## NH* → H* + N* on NH-precovered Ru(0001) (5.9 NH/nm²), 1.02 nm² cell
harmonic transition-state theory on rev-vdW-DF2 results
remark: this method missed its lab check on clean surfaces' barriers
log10 kf(200 °C) in s⁻¹: 1.6
log10 kf(300 °C) in s⁻¹: 3.6
log10 kf(400 °C) in s⁻¹: 5.1
log10 of the reverse rate constant in s⁻¹ at 300 °C, per site at unit coverages: 1.5

## reaction Co(CO)4(g) + 2 SiH3N(CH3)2(g) → CoSi2(s) + 2 HN(CH3)2(g) + 4 CO(g) + 2 H2(g)
ωB97M(2) with measured sublimation enthalpies and rev-vdW-DF2's formation energy of the solid results
remark: the same calculation in ωB97M-V missed its lab check
ΔH(298 K) of reaction: 1.86 eV